First-principles data

compound	space group	system	theory	remark	result
reaction of [Fe(H2O)6]³⁺ with CHN4⁻ in water to give [Fe(CH2N4)(OH)(H2O)4]²⁺ and H2O	-	ligand, in any protonation state: tetrazolate	r2SCAN-D4/SMD//B3LYP-D4 with no outer waters	the same calculation in ωB97M-V/SMD missed its lab check; the method's mean absolute error on like measurements is 8.8 log units	log10 of the stability constant at 25 °C 14.9
α-quartz silicon dioxide	-	C at the Si position adjacent to F at the O position, global-minimum configuration found for each charge state	DD-r2SCAN	the supercell may bias an open shell's anisotropy; not checked against measurements	rate of change of formation energy with (001) in-plane biaxial tensile strain at charge 0 -2 meV/%; rate of change of the formation energy with uniaxial-stress tensile strain along [100], q = 0, lowest value over orientations -21 meV/%; strain derivative of the defect formation energy for uniaxial stress along [100] (tensile strain positive), charge state 0, maximum over defect orientations 25 meV/%
a-InGaZnO4 (cooling rate 270 K/ps)	-	O atom (bonded to 1 In, 1 Ga and 1 Zn at 1.82 to 2.24 Å), quenched sample no. 7, free of defects	HSE06 on r2SCAN geometries	such values missed their lab check; a learned potential made the glass	¹⁷O quadrupole coupling constant (C_Q) 5.83 MHz
Ru2Al3	I4/mmm, tetragonal	fluorine trapped by the aluminum vacancy, most stable of the nonequivalent Al vacancy sites, F with 4 Al and 1 Ru neighbors	r2SCAN	rough, from a coarse k-mesh	defect relaxation volume -1.7 Å³
amorphous HfO2 with 6.7 OH/nm²	-	reaction HfCl4 → HfCl3* + Cl* at a full inhibitor layer of ethanol (bound by EtOH + OH* → C2H5O* + H2O; 5.9 per nm²), less one molecule per cell,, 10 Pa gas pressure, 1.19 nm² cell	transition-state theory on optB88-vdW//r2SCAN+rVV10	not checked against measurements; one patch of a glass that a learned potential made; the top may be a constrained point on the way into the layer; with estimated vibrations	log10[k(250 °C)/s⁻¹] for the adsorbed precursor state reacting 10.4
trifluoroacetylacetone (enol) adsorbed on Ru(0001), with a full layer of H in fcc hollows	-	adsorbed as the whole molecule, 0.99 per square nanometre	r2SCAN+rVV10	-	net atoms-in-molecules (Bader) charge on the adsorbate -0.04 e; Δφ upon adsorption -0.18 eV
clean Mo(110) surface	-	reaction AcOH → C2H3O* + O* + H* (in which further bonds part too; AcOH = acetic acid), 10 Pa gas pressure, 1.12 nm² cell	transition-state theory on optB88-vdW//r2SCAN+rVV10	r2SCAN+rVV10 missed its lab check on sticking probabilities; other bonds change too	log10(k_−1/s⁻¹) for the reverse step at 250 °C -14.8
Mg-Ti co-doped h-BN-like GaN (25% Mg, 25% Ti of cation sites), constrained to be planar	-	fully relaxed Ga24Mg12Ti12N48 supercell, one special quasi-random structure	r2SCAN+rVV10	the same calculation in HSE06 missed its lab check	theoretical Eg (counting any defect levels) 1.2 eV
thermal ALD of TiAl on Al-terminated γ-TiAl(110) from Ti(N(CH3)2)3Cp, then Al(C2H5)3	-	doses: 10 Pa for 2 s then 100 Pa for 10 s, with 5 s purges	a mean-field microkinetic model on rev-vdW-DF2 (worse than guessing on published processes)	this model missed its lab check; the model has no sink for the precursor's carbon, so any that stays limits growth; no growth of TiAl, with solid TiC favoured; that may be false, as this functional puts deposition too far uphill	net Al loading per cycle at T = 100 °C 0.00 atoms/nm²; net Ti loading per cycle at T = 100 °C 0.00 atoms/nm²; net Al loading per cycle at T = 300 °C 0.00 atoms/nm²; net Ti loading per cycle at T = 300 °C 0.00 atoms/nm²
single Zr atom on freestanding pristine monolayer 1H-MoTe2	-	-	rev-vdW-DF2 on r2SCAN+rVV10 geometries	not checked against measurements; the top is a crossing of two electronic states; a trap on the path costs more to leave; assumes that the spin changes freely	energy barrier for passing through the monolayer from the landing site 0.28 eV
amorphous Al2O3 surface with F at an areal density of 7.2 atoms/nm²	-	C atom (in CH3; bonded to 3 H, and to Al of the surface) of reacted GaMe3 (split into C2H6Ga (on F) and CH3 (on Al)), surface coverage 0.90 nm⁻²	r2SCAN+rVV10	one small patch, and a learned potential made the glass; the surface is metastable, as it has a lower form; other products may be lower	length of the shortest carbon–hydrogen bond 1.09 Å; C-H bond length (max) 1.10 Å; r(C_ads–Al_surf) 1.97 Å; height above the topmost non-hydrogen atom of the adsorbate-free surface 0.6 Å
an isolated pair of neutral In and Bi atoms	-	lowest electronic state found, classical scattering by the repulsive part of the potential, Bi striking In at rest, by laboratory energy	scalar-relativistic r2SCAN	not checked against measurements	Sn at 282 eV 760 eV Å²; Sn at 846 eV 1520 eV Å²; Sn at 2820 eV 2960 eV Å²; Sn at 8460 eV 4970 eV Å²
single Ti atom on suspended graphene with a hexavacancy (one C6 ring missing) whose 6 rim atoms are each saturated with one H	-	at the transition state for crossing the sheet	r2SCAN+rVV10	-	d⊥ from the sheet mid-plane 0.00 Å; Bader charge on the Ti atom 1.21 e; m_Hirshfeld(Ti) 1.77 μB; M_tot 2 μB; minimum Ti–H distance 1.96 Å; minimum Ti–C distance 2.12 Å
ZrO2(-111) (monoclinic, hydroxylated, bridging OH at 4.5 nm⁻²)	-	Zr atom (in C6H18N3O3Zr; bonded to 3 N, and to 2 O of the surface) of the adsorbed product of the step O-Zr(NMe2)3* + O3 → O-Zr(NMe2)2(NMeCH2-OOOH)* (earlier: Zr(NMe2)4 binds at O-H and loses NMe2 as HNMe2), surface coverage 0.75 nm⁻²	HSE06 ΔSCF on r2SCAN+rVV10 geometries	its lab check passed, but had no case like this; the product may have lower forms; less sure for a transition metal in a compound	zirconium 3d5/2 core-electron binding energy shift (ΔCEBE) from the same level in the substrate -0.71 eV
Mg on the Si site at the (112)[1-10] symmetric tilt grain boundary in C11b MoSi2	-	most stable site, solute coverage of 1 atom per 0.82 nm²	r2SCAN	-	r_min(Mg–Si) measured from the solute 2.51 Å; r_min(Mg–Mo) measured from the solute 2.72 Å; QTAIM charge of the Mg solute 1.59 e; Mg solute Voronoi volume 17.0 Å³
gas-phase dissociative electron attachment e⁻ + SbHMe2 → SbMe2⁻ + H	-	-	CCSD(T)//ωB97X-D3(BJ)	not checked against measurements	thermochemical onset at 0 K 1.90 eV
aqueous oxidation of the Si-Si bond of SiH-Si under the dimer of a nine-atom cage cut from Si(100) and capped with H (a cluster model of silicon) by H2O2	-	multistep oxidation in 1 M etchant with 3 extra explicit solvent waters	ωB97M-V/SMD//B3LYP-D4	this method missed its lab check	overall free-energy barrier ΔG‡ (25 °C, largest climb from the reactants or any earlier minimum) 132.3 kJ mol⁻¹; log10(k_Eyring/s⁻¹) per bond at 25 °C with 1 mol/L etchant -10.4; log10 of the dilute-limit bimolecular TST rate constant per bond in M⁻¹ s⁻¹ at 25 °C -10.4
diamond-cubic germanium	-	substitutional N impurity adjacent to a substitutional Si impurity, at the measured lattice, charge -1, atom: Ge with 1 N at 1.97 Å and 3 Ge at 2.45 to 2.54 Å, 2.0 Å from the defect	PBEsol ΔSCF on r2SCAN geometries	such values missed their lab check; one k-point can split like atoms by about 0.3 eV; less sure, as charge may have moved towards the hole	change in germanium 2p binding energy from its perfect-crystal value 0.28 eV
gas-phase ion-pair formation e⁻ + Zr(MeCp)2Me → Zr(MeCp)2⁺ + CH3⁻ + e⁻	-	-	ωB97M-V//ωB97X-D3(BJ)	not checked against measurements	thermochemical onset at 0 K 7.98 eV
interstitial H in a TaN(001)/a-HfO2/TaN(001) stack with an excess of 4.8 O per nm²	-	9.6 Å from the electrode's outer plane at interface 1, in the amorphous HfO2, 8.0×10¹³ per cm²	HSE06	one site in one model; includes a wider rearrangement of the stack; only one void was searched; not checked against measurements	defect formation energy at the electrode Fermi level, referenced to H2 molecules -0.10 eV
amorphous In-Ga-Zn oxide (In:Ga:Zn = 1:2:1)	-	Ga atom (with a share of the trapped electrons; neighbours O at 1.84, 1.86 and 1.91 Å; nearest metal Zn at 2.57 Å; 1.65 Å from the defect) at an O vacancy (charge 0; the missing O was bonded to 2 Ga and 1 Zn; nearest metals Zn at 1.6 Å, Ga at 1.6 Å, Ga at 1.6 Å, Ga at 3.1 Å and Ga at 3.3 Å)	r2SCAN	such values missed their lab check; a learned potential made the glass	⁷¹Ga NMR quadrupolar coupling parameter C_Q 17.1 MHz; η (EFG) 0.61
amorphous In-Ga-Zn oxide (In:Ga:Zn = 3:1:2)	-	O atom (bonded to 1 In, 1 Ga and 1 Zn; 2.90 Å from the defect) at an O vacancy holding one H (charge -1; as H on metal; the missing O was bonded to 3 In; nearest metals In at 1.5 Å, In at 2.2 Å, Ga at 2.5 Å, In at 2.7 Å and In at 3.5 Å)	LAK on r2SCAN geometries	such values missed their lab check; a learned potential made the glass; it may ionize in a larger cell; metals trap two of the electrons, and in HSE06 such forms are almost never as stable as charge +1; includes a lasting rearrangement of the glass	¹⁷O quadrupole coupling constant (C_Q) 3.44 MHz
V2Al5Ge5	Cmcm, orthorhombic	structure optimized with r2SCAN, axes chosen so that b > c > a	LAK	-	product of bulk resistivity and electron mean free path for current along a, with constant mean free path 39.0 ×10⁻¹⁶ Ω m²; ρ₀λ product along b (constant mean free path approximation) 27.6 ×10⁻¹⁶ Ω m²; ρλ along the c axis at constant λ 24.9 ×10⁻¹⁶ Ω m²; ratio λ/⟨σ⟩ of mean free path to direction-averaged conductivity (constant λ) 29.4 ×10⁻¹⁶ Ω m²
LuPd2Si	Pnma, orthorhombic	r2SCAN-relaxed structure, c < b < a	PBEsol	-	Fermi velocity averaged over the Fermi surface 3.86 ×10⁵ m/s